DFT results

Calculations on hexagonal VCu2S2 (P6_3/mmc, #194) with r2SCAN+rVV10 yield a theoretical density of 5.77 g/cc, an E_compound − E_competing phases of 294 meV atom⁻¹, a cohesive energy E_c of 4.32 eV per atom and a D(E_F) of 0.23 per eV per atom. With r²SCAN, we obtain for PtSiO4 (Imma) a theoretical density of 6.37 g/cc, an E_compound − E_competing phases of 210 meV atom⁻¹ and a cohesive energy E_c of 5.23 eV per atom. Calculations on rhombohedral Al2Mn6Ti3Si2 (R-3m, #166) with GGA-PBEsol yield a theoretical density of 6.17 g/cc, an E_compound − E_competing phases of 60 meV atom⁻¹ and a D(E_F) of 0.75 per eV per atom. Calculations on Sc2S9 (C2/c) with r2SCAN+rVV10 yield a theoretical density of 2.46 g/cc and a cohesive energy E_c of 4.24 eV per atom.